Relaxed structures from a DFT study of the reaction SiH3(NiPr2) → SiH3* + NiPr2* (dissociative adsorption) on bare rutile TiO2(110)

They can include metastable forms and reference structures, such as a clean host or a free molecule. Learned potentials proposed many of the starting structures, and made any amorphous part.

A slab (C6H29NO78SiTi36), relaxed in r2SCAN+rVV10 with the first 54 atoms held:
151
Lattice="10.9719 0 0 3.3121 10.4601 0 0 0 27.5" pbc="T T F"
H 0.693 0.504 6
H 3.074 2.247 6
H 5.455 3.991 6
H 7.835 5.734 6
H 10.216 7.477 6
H 12.597 9.221 6
H 6.201 1.511 6.433
O 2.484 1.582 6.391
O 4.865 3.325 6.391
H 8.581 3.255 6.433
H 10.962 4.998 6.433
O 7.245 5.068 6.391
H 2.371 6.741 6.433
O 9.626 6.812 6.391
H 4.751 8.485 6.433
O 12.007 8.555 6.391
H 7.132 10.228 6.433
O 3.415 10.299 6.391
O 6.676 0.872 7.001
O 9.057 2.615 7.001
O 11.438 4.358 7.001
O 2.846 6.102 7.001
O 5.227 7.845 7.001
O 7.608 9.588 7.001
Ti 0 0 8.27
Ti 5.486 0 8.27
O 9.032 0.152 8.27
O 4.321 1.591 8.27
Ti 2.381 1.743 8.27
Ti 7.867 1.743 8.27
O 11.413 1.895 8.27
O 6.701 3.335 8.27
Ti 4.761 3.487 8.27
Ti 10.247 3.487 8.27
O 2.821 3.639 8.27
O 9.082 5.078 8.27
Ti 1.656 5.23 8.27
Ti 7.142 5.23 8.27
O 5.202 5.382 8.27
O 11.463 6.821 8.27
Ti 4.037 6.973 8.27
Ti 9.523 6.973 8.27
O 7.583 7.125 8.27
O 2.871 8.565 8.27
Ti 6.417 8.717 8.27
Ti 11.903 8.717 8.27
O 9.963 8.869 8.27
O 5.252 10.308 8.27
O 6.676 0.872 9.538
O 9.057 2.615 9.538
O 11.438 4.358 9.538
O 2.846 6.102 9.538
O 5.227 7.845 9.538
O 7.608 9.588 9.538
O 2.399 1.735 10.307
O 4.78 3.479 10.307
O 7.163 5.224 10.31
O 9.541 6.963 10.313
O 11.918 8.704 10.308
O 3.331 10.451 10.306
O 8.642 0.694 11.547
Ti 1.191 0.89 11.467
Ti 3.573 2.636 11.469
Ti 5.955 4.379 11.47
Ti 8.334 6.121 11.481
Ti 10.707 7.859 11.478
Ti 13.091 9.603 11.462
O 4.738 1.033 11.559
O 11.023 2.439 11.55
O 7.118 2.775 11.563
O 2.431 4.183 11.552
O 9.5 4.518 11.567
O 4.812 5.926 11.554
O 11.88 6.261 11.567
O 7.193 7.669 11.557
O 3.288 8.006 11.561
O 9.573 9.41 11.552
O 5.668 9.75 11.56
Ti 6.676 0.885 11.679
Ti 9.059 2.625 11.68
Ti 11.437 4.371 11.688
Ti 2.847 6.112 11.689
Ti 5.225 7.858 11.683
Ti 7.607 9.601 11.681
O 2.394 1.738 12.846
O 4.768 3.484 12.846
O 7.154 5.221 12.844
O 11.924 8.711 12.844
O 3.326 10.456 12.844
O 9.54 6.967 12.86
O 6.689 0.859 13.522
O 9.076 2.596 13.524
O 11.457 4.347 13.532
O 2.86 6.094 13.532
O 5.234 7.845 13.527
O 7.616 9.591 13.524
Ti 2.397 1.739 14.641
Ti 4.776 3.487 14.645
Ti 7.16 5.215 14.645
Ti 11.921 8.705 14.637
Ti 3.327 10.454 14.638
Ti 9.533 6.971 14.67
O 6.681 3.352 14.928
O 9.065 5.101 14.94
O 7.62 7.08 14.926
O 10.013 8.832 14.94
Ti 5.5 0 15.001
O 9.079 0.102 14.963
O 4.304 1.626 14.966
Ti 7.887 1.731 14.998
O 11.457 1.847 14.968
Ti 10.265 3.477 15.009
O 2.859 3.59 14.969
Ti 1.671 5.223 15.022
O 5.249 5.336 14.954
O 11.454 6.858 14.966
Ti 4.052 6.969 15.014
O 2.862 8.599 14.966
Ti 6.429 8.714 15
O 5.238 10.342 14.965
O 6.692 0.864 16.069
O 9.067 2.607 16.068
O 11.442 4.358 16.08
O 2.867 6.093 16.081
O 5.253 7.832 16.077
O 7.629 9.573 16.069
H 7.435 4.285 17.194
H 9.619 6.123 17.221
H 9.158 7.879 17.161
H 7.142 6.486 17.346
H 5.057 3.702 17.566
H 5.253 5.452 17.785
C 9.178 6.966 17.767
H 6.874 2.125 18.205
C 7.045 4.268 18.231
C 5.53 4.476 18.185
C 7.763 6.623 18.239
H 7.104 8.673 18.389
H 9.842 7.168 18.612
H 8.447 2.698 18.754
C 7.376 2.894 18.791
N 7.722 5.342 18.956
C 7.137 7.779 19.013
H 5.11 4.386 19.19
H 6.12 7.524 19.314
H 7.029 2.802 19.825
H 7.715 8.011 19.909
H 9.569 4.118 20.49
Si 8.47 5.118 20.494
H 9.048 6.425 20.883
H 7.508 4.696 21.548

A slab (C6H29NO78SiTi36), relaxed in r2SCAN+rVV10 with the first 54 atoms held:
151
Lattice="10.9719 0 0 3.3121 10.4601 0 0 0 27.5" pbc="T T F"
H 0.693 0.504 6
H 3.074 2.247 6
H 5.455 3.991 6
H 7.835 5.734 6
H 10.216 7.477 6
H 12.597 9.221 6
H 6.201 1.511 6.433
O 2.484 1.582 6.391
O 4.865 3.325 6.391
H 8.581 3.255 6.433
H 10.962 4.998 6.433
O 7.245 5.068 6.391
H 2.371 6.741 6.433
O 9.626 6.812 6.391
H 4.751 8.485 6.433
O 12.007 8.555 6.391
H 7.132 10.228 6.433
O 3.415 10.299 6.391
O 6.676 0.872 7.001
O 9.057 2.615 7.001
O 11.438 4.358 7.001
O 2.846 6.102 7.001
O 5.227 7.845 7.001
O 7.608 9.588 7.001
Ti 0 0 8.27
Ti 5.486 0 8.27
O 9.032 0.152 8.27
O 4.321 1.591 8.27
Ti 2.381 1.743 8.27
Ti 7.867 1.743 8.27
O 11.413 1.895 8.27
O 6.701 3.335 8.27
Ti 4.761 3.487 8.27
Ti 10.247 3.487 8.27
O 2.821 3.639 8.27
O 9.082 5.078 8.27
Ti 1.656 5.23 8.27
Ti 7.142 5.23 8.27
O 5.202 5.382 8.27
O 11.463 6.821 8.27
Ti 4.037 6.973 8.27
Ti 9.523 6.973 8.27
O 7.583 7.125 8.27
O 2.871 8.565 8.27
Ti 6.417 8.717 8.27
Ti 11.903 8.717 8.27
O 9.963 8.869 8.27
O 5.252 10.308 8.27
O 6.676 0.872 9.538
O 9.057 2.615 9.538
O 11.438 4.358 9.538
O 2.846 6.102 9.538
O 5.227 7.845 9.538
O 7.608 9.588 9.538
O 2.408 1.738 10.31
O 4.78 3.474 10.312
O 7.155 5.214 10.307
O 9.543 6.962 10.304
O 11.922 8.705 10.305
O 3.334 10.451 10.303
O 8.643 0.694 11.548
Ti 1.242 0.843 11.459
Ti 3.622 2.588 11.498
Ti 5.976 4.314 11.489
Ti 8.363 6.06 11.453
O 7.193 7.666 11.547
Ti 10.752 7.807 11.467
O 9.575 9.41 11.548
Ti 13.137 9.555 11.46
O 4.74 1.028 11.57
O 11.023 2.439 11.552
O 7.122 2.772 11.567
O 2.429 4.183 11.558
O 9.499 4.515 11.558
O 4.812 5.926 11.554
O 11.879 6.261 11.559
O 3.29 8.006 11.559
O 5.671 9.748 11.562
Ti 6.709 0.842 11.679
Ti 9.09 2.584 11.681
Ti 11.467 4.327 11.684
Ti 2.878 6.07 11.682
Ti 5.258 7.816 11.679
Ti 7.643 9.554 11.682
O 2.388 1.733 12.847
O 7.166 5.225 12.84
O 9.537 6.966 12.842
O 11.918 8.711 12.843
O 3.32 10.456 12.835
O 4.778 3.485 12.854
O 6.705 0.846 13.528
O 9.08 2.596 13.533
O 11.447 4.349 13.531
O 2.858 6.095 13.525
O 5.25 7.832 13.526
O 7.635 9.559 13.527
Ti 2.4 1.727 14.648
Ti 7.164 5.217 14.632
Ti 9.539 6.962 14.635
Ti 11.922 8.706 14.635
Ti 3.331 10.451 14.626
Ti 4.773 3.487 14.704
O 4.311 1.612 14.922
O 6.704 3.369 14.947
O 2.847 3.583 14.924
O 5.265 5.355 14.928
O 5.234 10.319 14.924
O 9.076 0.096 14.971
Ti 7.892 1.732 15.001
O 11.453 1.835 14.964
Ti 10.268 3.476 15.017
O 9.079 5.109 14.967
Ti 1.671 5.225 15.003
O 11.454 6.85 14.967
Ti 4.059 6.972 15.003
O 7.636 7.075 14.971
O 2.858 8.592 14.961
Ti 6.44 8.704 15.005
O 10.012 8.815 14.973
Ti 8.823 10.448 15
O 6.687 0.868 16.073
O 9.072 2.603 16.082
O 11.469 4.337 16.082
O 2.881 6.076 16.07
O 5.244 7.839 16.077
O 7.619 9.593 16.077
H 4.752 3.552 16.725
H 3.011 0.942 17.063
H 1.973 2.395 17.381
C 2.317 1.424 17.758
H 1.438 0.782 17.851
H 6.79 2.609 17.933
H 2.993 4.374 18.137
Si 4.342 3.788 18.17
H 5.442 0.613 18.641
H 5.357 4.753 18.639
C 6.772 2.249 18.963
N 4.291 2.316 19.026
C 3.014 1.574 19.115
H 7.624 1.577 19.068
C 5.491 1.498 19.293
H 3.279 0.563 19.435
H 6.92 3.092 19.642
H 1.764 3.179 19.861
C 2.079 2.176 20.156
H 1.182 1.564 20.267
C 5.527 1.04 20.749
H 6.389 0.391 20.914
H 4.634 0.484 21.034
H 2.577 2.245 21.123
H 5.614 1.907 21.409

A slab (C6H29NO78SiTi36), relaxed in r2SCAN+rVV10 with the first 54 atoms held:
151
Lattice="10.9719 0 0 3.3121 10.4601 0 0 0 27.5" pbc="T T F"
H 0.693 0.504 6
H 3.074 2.247 6
H 5.455 3.991 6
H 7.835 5.734 6
H 10.216 7.477 6
H 12.597 9.221 6
H 6.201 1.511 6.433
O 2.484 1.582 6.391
O 4.865 3.325 6.391
H 8.581 3.255 6.433
H 10.962 4.998 6.433
O 7.245 5.068 6.391
H 2.371 6.741 6.433
O 9.626 6.812 6.391
H 4.751 8.485 6.433
O 12.007 8.555 6.391
H 7.132 10.228 6.433
O 3.415 10.299 6.391
O 6.676 0.872 7.001
O 9.057 2.615 7.001
O 11.438 4.358 7.001
O 2.846 6.102 7.001
O 5.227 7.845 7.001
O 7.608 9.588 7.001
Ti 0 0 8.27
Ti 5.486 0 8.27
O 9.032 0.152 8.27
O 4.321 1.591 8.27
Ti 2.381 1.743 8.27
Ti 7.867 1.743 8.27
O 11.413 1.895 8.27
O 6.701 3.335 8.27
Ti 4.761 3.487 8.27
Ti 10.247 3.487 8.27
O 2.821 3.639 8.27
O 9.082 5.078 8.27
Ti 1.656 5.23 8.27
Ti 7.142 5.23 8.27
O 5.202 5.382 8.27
O 11.463 6.821 8.27
Ti 4.037 6.973 8.27
Ti 9.523 6.973 8.27
O 7.583 7.125 8.27
O 2.871 8.565 8.27
Ti 6.417 8.717 8.27
Ti 11.903 8.717 8.27
O 9.963 8.869 8.27
O 5.252 10.308 8.27
O 6.676 0.872 9.538
O 9.057 2.615 9.538
O 11.438 4.358 9.538
O 2.846 6.102 9.538
O 5.227 7.845 9.538
O 7.608 9.588 9.538
O 2.409 1.737 10.311
O 4.779 3.474 10.312
O 7.156 5.212 10.307
O 9.544 6.961 10.304
O 11.923 8.704 10.306
O 3.334 10.45 10.303
O 8.644 0.693 11.545
Ti 1.208 0.889 11.458
O 11.025 2.439 11.548
Ti 3.589 2.632 11.499
Ti 5.942 4.358 11.49
O 4.812 5.926 11.549
Ti 8.328 6.104 11.453
O 7.192 7.667 11.542
Ti 10.718 7.852 11.466
O 9.575 9.409 11.544
Ti 13.102 9.602 11.462
O 4.74 1.029 11.573
O 7.122 2.773 11.571
O 2.43 4.182 11.555
O 9.499 4.517 11.564
O 11.88 6.261 11.564
O 3.29 8.005 11.562
O 5.671 9.748 11.565
Ti 6.683 0.875 11.681
Ti 9.063 2.62 11.686
Ti 11.442 4.361 11.682
Ti 2.851 6.107 11.681
Ti 5.232 7.849 11.68
Ti 7.614 9.59 11.68
O 2.385 1.737 12.848
O 7.159 5.235 12.84
O 9.535 6.969 12.842
O 11.917 8.713 12.843
O 3.322 10.455 12.838
O 4.777 3.487 12.857
O 6.707 0.842 13.526
O 9.084 2.594 13.531
O 11.449 4.348 13.531
O 2.866 6.093 13.526
O 5.247 7.826 13.529
O 7.632 9.558 13.525
Ti 2.4 1.727 14.648
Ti 7.165 5.216 14.632
Ti 9.539 6.963 14.634
Ti 11.923 8.705 14.636
Ti 3.331 10.451 14.628
Ti 4.782 3.475 14.707
O 4.303 1.599 14.905
O 6.719 3.366 14.914
O 2.862 3.588 14.942
O 5.235 10.325 14.94
O 9.077 0.096 14.976
Ti 7.892 1.731 15.01
O 11.45 1.837 14.959
Ti 10.271 3.474 15.015
O 9.077 5.108 14.963
Ti 1.673 5.223 15.001
O 5.264 5.338 14.973
O 11.451 6.85 14.961
Ti 4.058 6.968 15.004
O 7.637 7.076 14.974
O 2.859 8.592 14.959
Ti 6.439 8.701 15.008
O 10.014 8.817 14.975
Ti 8.821 10.445 14.993
O 6.675 0.879 16.074
O 9.075 2.604 16.083
O 11.468 4.339 16.082
O 2.861 6.095 16.068
O 5.244 7.838 16.078
O 7.621 9.59 16.073
H 4.881 3.267 16.727
H 2.177 2.51 17.174
H 2.922 0.87 17.334
H 1.246 1.179 17.844
C 2.251 1.603 17.791
H 3.664 4.796 18.064
H 5.439 0.219 18.173
Si 4.664 3.718 18.164
H 6.006 4.185 18.577
C 5.212 0.179 19.237
C 2.752 1.987 19.186
N 4.153 2.445 19.165
H 1.78 3.929 19.239
H 7.582 10.1 19.366
H 6.119 2.056 19.659
H 9.303 10.058 19.733
H 2.731 1.082 19.798
C 5.147 1.581 19.833
C 1.827 3.014 19.833
H 11.784 2.618 19.906
H 2.177 3.269 20.834
C 4.914 1.55 21.341
H 3.96 1.077 21.587
H 5.7 0.973 21.833
H 4.912 2.559 21.754

A slab (C6H29NO78SiTi36), relaxed in r2SCAN+rVV10 with the first 54 atoms held:
151
Lattice="10.9719 0 0 3.3121 10.4601 0 0 0 27.5" pbc="T T F"
H 0.693 0.504 6
H 3.074 2.247 6
H 5.455 3.991 6
H 7.835 5.734 6
H 10.216 7.477 6
H 12.597 9.221 6
H 6.201 1.511 6.433
O 2.484 1.582 6.391
O 4.865 3.325 6.391
H 8.581 3.255 6.433
H 10.962 4.998 6.433
O 7.245 5.068 6.391
H 2.371 6.741 6.433
O 9.626 6.812 6.391
H 4.751 8.485 6.433
O 12.007 8.555 6.391
H 7.132 10.228 6.433
O 3.415 10.298 6.391
O 6.676 0.872 7.001
O 9.057 2.615 7.001
O 11.438 4.358 7.001
O 2.846 6.102 7.001
O 5.227 7.845 7.001
O 7.608 9.588 7.001
Ti 0 0 8.27
Ti 5.486 0 8.27
O 9.032 0.152 8.27
O 4.321 1.591 8.27
Ti 2.381 1.743 8.27
Ti 7.867 1.743 8.27
O 11.413 1.895 8.27
O 6.701 3.335 8.27
Ti 4.761 3.487 8.27
Ti 10.247 3.487 8.27
O 2.822 3.639 8.27
O 9.082 5.078 8.27
Ti 1.656 5.23 8.27
Ti 7.142 5.23 8.27
O 5.202 5.382 8.27
O 11.463 6.821 8.27
Ti 4.037 6.973 8.27
Ti 9.523 6.973 8.27
O 7.583 7.125 8.27
O 2.871 8.565 8.27
Ti 6.417 8.717 8.27
Ti 11.903 8.717 8.27
O 9.964 8.869 8.27
O 5.252 10.308 8.27
O 6.676 0.872 9.538
O 9.057 2.615 9.538
O 11.438 4.358 9.538
O 2.846 6.102 9.538
O 5.227 7.845 9.538
O 7.608 9.588 9.538
O 2.408 1.736 10.311
O 4.778 3.474 10.312
O 7.155 5.213 10.306
O 9.544 6.963 10.304
O 11.922 8.704 10.306
O 3.334 10.45 10.304
O 8.645 0.693 11.546
Ti 1.209 0.887 11.458
O 11.024 2.438 11.549
Ti 3.589 2.63 11.498
Ti 5.945 4.354 11.487
Ti 8.327 6.108 11.451
O 7.192 7.667 11.545
Ti 10.721 7.848 11.468
O 9.575 9.409 11.548
Ti 13.101 9.602 11.461
O 4.74 1.029 11.574
O 7.12 2.773 11.569
O 2.43 4.182 11.554
O 9.5 4.517 11.562
O 4.811 5.927 11.553
O 11.88 6.262 11.563
O 3.289 8.004 11.564
O 5.671 9.748 11.566
Ti 6.683 0.871 11.684
Ti 9.063 2.621 11.682
Ti 11.442 4.361 11.68
Ti 2.855 6.103 11.684
Ti 5.228 7.851 11.684
Ti 7.615 9.589 11.685
O 2.386 1.738 12.847
O 7.16 5.236 12.835
O 9.534 6.97 12.843
O 11.917 8.712 12.845
O 3.324 10.448 12.836
O 4.775 3.487 12.857
O 6.707 0.843 13.529
O 9.079 2.599 13.527
O 11.451 4.352 13.528
O 2.862 6.089 13.531
O 5.244 7.831 13.533
O 7.63 9.56 13.53
Ti 2.389 1.735 14.648
Ti 7.161 5.221 14.626
Ti 9.536 6.967 14.635
Ti 11.923 8.704 14.638
Ti 3.33 10.446 14.627
Ti 4.785 3.469 14.704
O 4.304 1.6 14.907
O 11.44 1.839 14.93
O 6.723 3.369 14.908
O 9.077 0.095 14.974
Ti 7.891 1.729 15.008
Ti 10.26 3.48 15.003
O 2.862 3.582 14.957
O 9.075 5.111 14.961
Ti 1.669 5.222 15.003
O 5.264 5.34 14.96
O 11.45 6.848 14.966
Ti 4.056 6.962 15.013
O 7.635 7.079 14.974
O 2.856 8.586 14.962
Ti 6.434 8.704 15.013
O 10.013 8.818 14.977
O 5.23 10.33 14.952
Ti 8.818 10.446 15.005
O 6.677 0.884 16.076
O 9.079 2.603 16.079
O 11.463 4.332 16.079
O 2.865 6.078 16.077
O 5.242 7.835 16.082
O 7.617 9.593 16.08
H 4.929 3.306 16.721
H 2.838 1.492 17.073
H 1.101 1.893 17.351
C 2.071 1.732 17.823
H 2.437 3.825 17.909
H 4.611 5.232 18.063
Si 4.977 3.804 18.155
H 4.54 0.317 18.357
H 1.997 0.847 18.46
C 2.482 2.978 18.606
H 6.382 3.609 18.575
H 6.019 1.119 18.882
N 3.875 2.903 19.081
C 5.066 0.71 19.228
H 11.465 3.4 19.321
C 1.497 3.277 19.73
H 8.599 10.335 19.896
C 4.247 1.775 19.954
H 1.778 4.196 20.247
H 3.307 1.318 20.278
H 1.464 2.466 20.461
H 5.915 2.753 20.929
C 4.968 2.281 21.199
H 4.359 3.016 21.727
H 5.19 1.455 21.878

A slab (C6H29NO78SiTi36), relaxed in r2SCAN+rVV10 with the first 54 atoms held:
151
Lattice="10.9719 0 0 3.3121 10.4601 0 0 0 27.5" pbc="T T F"
H 0.693 0.504 6
H 3.074 2.247 6
H 5.455 3.991 6
H 7.835 5.734 6
H 10.216 7.477 6
H 12.597 9.221 6
H 6.201 1.511 6.433
O 2.484 1.582 6.391
O 4.865 3.325 6.391
H 8.581 3.255 6.433
H 10.962 4.998 6.433
O 7.245 5.068 6.391
H 2.371 6.741 6.433
O 9.626 6.812 6.391
H 4.751 8.485 6.433
O 12.007 8.555 6.391
H 7.132 10.228 6.433
O 3.415 10.299 6.391
O 6.676 0.872 7.001
O 9.057 2.615 7.001
O 11.438 4.358 7.001
O 2.846 6.102 7.001
O 5.227 7.845 7.001
O 7.608 9.588 7.001
Ti 0 0 8.27
Ti 5.486 0 8.27
O 9.032 0.152 8.27
O 4.321 1.591 8.27
Ti 2.381 1.743 8.27
Ti 7.867 1.743 8.27
O 11.413 1.895 8.27
O 6.701 3.335 8.27
Ti 4.761 3.487 8.27
Ti 10.247 3.487 8.27
O 2.821 3.639 8.27
O 9.082 5.078 8.27
Ti 1.656 5.23 8.27
Ti 7.142 5.23 8.27
O 5.202 5.382 8.27
O 11.463 6.821 8.27
Ti 4.037 6.973 8.27
Ti 9.523 6.973 8.27
O 7.583 7.125 8.27
O 2.871 8.565 8.27
Ti 6.417 8.717 8.27
Ti 11.903 8.717 8.27
O 9.963 8.869 8.27
O 5.252 10.308 8.27
O 6.676 0.872 9.538
O 9.057 2.615 9.538
O 11.438 4.358 9.538
O 2.846 6.102 9.538
O 5.227 7.845 9.538
O 7.608 9.588 9.538
O 2.395 1.735 10.293
O 4.788 3.491 10.29
O 7.159 5.228 10.301
O 9.53 6.962 10.296
O 11.92 8.709 10.297
O 3.329 10.451 10.308
Ti 3.625 2.645 11.406
Ti 10.686 7.811 11.415
O 8.639 0.696 11.55
Ti 1.218 0.865 11.472
O 4.751 1.031 11.543
O 7.124 2.759 11.547
O 2.422 4.187 11.549
O 9.516 4.509 11.549
O 11.876 6.25 11.545
O 9.572 9.424 11.549
Ti 13.104 9.574 11.473
Ti 6.679 0.874 11.582
O 11.024 2.442 11.552
Ti 6.037 4.409 11.577
Ti 11.444 4.362 11.583
O 4.793 5.94 11.565
Ti 8.276 6.05 11.584
O 7.186 7.691 11.56
O 3.287 8.005 11.561
O 5.671 9.752 11.558
Ti 9.072 2.605 11.679
Ti 2.86 6.095 11.682
Ti 5.239 7.839 11.675
Ti 7.623 9.578 11.68
O 2.413 1.732 12.823
O 4.774 3.469 12.823
O 7.158 5.227 12.816
O 9.542 6.97 12.841
O 11.917 8.694 12.83
O 3.328 10.451 12.847
O 6.688 0.886 13.519
O 9.056 2.625 13.535
O 11.43 4.365 13.522
O 2.838 6.101 13.54
O 5.239 7.857 13.538
O 7.624 9.588 13.538
Ti 2.414 1.744 14.606
Ti 4.802 3.499 14.613
Ti 9.52 6.944 14.635
Ti 11.908 8.698 14.613
Ti 10.966 0.023 14.653
Ti 7.763 1.7 14.849
Ti 10.338 3.578 14.848
O 9.04 0.115 14.89
O 11.458 1.89 14.873
O 2.874 3.602 14.946
O 5.206 5.336 14.939
O 4.315 1.629 14.95
O 6.684 3.34 15.003
O 9.08 5.093 15
Ti 1.709 5.246 15.018
O 11.449 6.848 14.972
Ti 4.054 6.986 14.995
O 7.667 7.125 15.033
O 2.847 8.612 14.97
Ti 6.411 8.722 14.998
O 9.998 8.818 14.955
O 5.226 10.358 14.971
Ti 8.784 10.43 15.007
Ti 7.131 5.261 15.348
O 6.716 0.852 16.048
O 11.46 4.316 16.05
O 2.868 6.109 16.094
O 5.239 7.84 16.08
O 7.591 9.623 16.083
O 9.159 2.483 16.165
H 10.675 0.503 16.947
H 5.241 4.155 16.998
N 7.007 5.243 17.224
H 9.703 6.384 17.195
Si 9.774 1.616 17.419
H 7.852 7.974 17.594
H 6.907 2.571 17.819
C 5.884 4.477 17.824
H 9.619 4.719 17.765
C 9.342 5.742 18.007
H 8.692 0.964 18.186
C 7.85 5.905 18.248
H 4.628 6.208 18.192
H 10.608 2.485 18.277
C 7.512 7.381 18.442
C 6.374 3.211 18.519
H 6.445 7.551 18.558
C 4.986 5.326 18.721
H 5.52 2.648 18.902
H 9.887 6.054 18.9
H 4.12 4.73 19.013
H 7.635 5.385 19.187
H 8.026 7.75 19.334
H 7.026 3.44 19.365
H 5.5 5.636 19.632

A slab (C6H29NO78SiTi36), relaxed in r2SCAN+rVV10 with the first 54 atoms held:
151
Lattice="10.9719 0 0 3.3121 10.4601 0 0 0 27.5" pbc="T T F"
H 0.693 0.504 6
H 3.074 2.247 6
H 5.455 3.991 6
H 7.835 5.734 6
H 10.216 7.477 6
H 12.597 9.221 6
H 6.201 1.511 6.433
O 2.484 1.582 6.391
O 4.865 3.325 6.391
H 8.581 3.255 6.433
H 10.962 4.998 6.433
O 7.245 5.068 6.391
H 2.371 6.741 6.433
O 9.626 6.812 6.391
H 4.751 8.485 6.433
O 12.007 8.555 6.391
H 7.132 10.228 6.433
O 3.415 10.299 6.391
O 6.676 0.872 7.001
O 9.057 2.615 7.001
O 11.438 4.358 7.001
O 2.846 6.102 7.001
O 5.227 7.845 7.001
O 7.608 9.588 7.001
Ti 0 0 8.27
Ti 5.486 0 8.27
O 9.032 0.152 8.27
O 4.321 1.591 8.27
Ti 2.381 1.743 8.27
Ti 7.867 1.743 8.27
O 11.413 1.895 8.27
O 6.701 3.335 8.27
Ti 4.761 3.487 8.27
Ti 10.247 3.487 8.27
O 2.821 3.639 8.27
O 9.082 5.078 8.27
Ti 1.656 5.23 8.27
Ti 7.142 5.23 8.27
O 5.202 5.382 8.27
O 11.463 6.821 8.27
Ti 4.037 6.973 8.27
Ti 9.523 6.973 8.27
O 7.583 7.125 8.27
O 2.871 8.565 8.27
Ti 6.417 8.717 8.27
Ti 11.903 8.717 8.27
O 9.963 8.869 8.27
O 5.252 10.308 8.27
O 6.676 0.872 9.538
O 9.057 2.615 9.538
O 11.438 4.358 9.538
O 2.846 6.102 9.538
O 5.227 7.845 9.538
O 7.608 9.588 9.538
O 2.396 1.735 10.294
O 4.788 3.49 10.293
O 7.157 5.228 10.303
O 9.527 6.962 10.292
O 11.922 8.713 10.294
O 3.33 10.452 10.308
Ti 3.623 2.646 11.409
Ti 10.687 7.815 11.406
Ti 1.215 0.87 11.473
O 4.752 1.033 11.543
O 7.122 2.757 11.55
O 2.422 4.186 11.547
O 9.515 4.51 11.547
O 11.878 6.251 11.541
O 9.57 9.423 11.549
Ti 13.107 9.574 11.475
O 8.638 0.697 11.553
Ti 6.678 0.871 11.584
O 11.023 2.443 11.553
Ti 6.033 4.407 11.58
Ti 11.441 4.363 11.585
O 4.794 5.939 11.563
Ti 8.275 6.051 11.579
O 7.186 7.692 11.569
O 3.285 8.005 11.557
O 5.67 9.751 11.56
Ti 9.068 2.605 11.681
Ti 2.859 6.093 11.678
Ti 5.237 7.839 11.674
Ti 7.618 9.583 11.685
O 2.415 1.73 12.826
O 4.769 3.474 12.83
O 7.157 5.222 12.819
O 9.554 6.969 12.824
O 11.917 8.696 12.827
O 3.328 10.451 12.849
O 6.685 0.88 13.525
O 9.056 2.631 13.535
O 11.432 4.364 13.519
O 2.843 6.098 13.537
O 5.221 7.853 13.537
O 7.619 9.609 13.543
Ti 2.408 1.741 14.609
Ti 4.788 3.499 14.621
Ti 9.519 6.955 14.613
Ti 11.908 8.7 14.61
Ti 10.966 0.023 14.656
Ti 7.76 1.694 14.849
O 9.037 0.119 14.892
O 11.458 1.89 14.872
O 2.866 3.6 14.945
Ti 10.333 3.581 14.851
O 7.637 7.114 14.924
O 4.307 1.625 14.976
O 6.694 3.35 14.977
O 9.114 5.118 14.996
Ti 1.7 5.247 15.011
O 5.176 5.312 14.992
O 11.444 6.852 14.957
Ti 4.047 6.984 14.994
O 2.845 8.616 14.974
Ti 6.408 8.713 14.997
O 9.998 8.824 14.955
O 5.225 10.354 14.977
Ti 8.774 10.428 15.023
Ti 7.138 5.254 15.296
O 6.704 0.872 16.056
O 11.46 4.317 16.051
O 2.839 6.13 16.087
O 5.246 7.825 16.079
O 7.607 9.569 16.097
O 9.156 2.491 16.16
H 10.685 0.516 16.934
H 8.259 7.032 17.094
H 6.085 3.551 17.223
N 7.157 5.301 17.17
Si 9.765 1.612 17.411
H 4.488 5.5 17.623
H 9.808 5.113 17.685
C 6.319 4.351 17.935
C 7.991 6.307 17.869
H 8.679 0.933 18.147
H 10.575 2.48 18.293
C 4.985 4.936 18.409
C 9.309 5.75 18.415
H 6.317 7.532 18.502
H 9.976 6.587 18.638
H 4.328 4.115 18.704
H 8.006 3.264 18.778
C 7.24 7.126 18.915
C 7.043 3.663 19.09
H 7.875 7.962 19.216
H 9.172 5.187 19.337
H 5.111 5.586 19.273
H 6.428 2.831 19.439
H 7.013 6.544 19.808
H 7.202 4.338 19.931
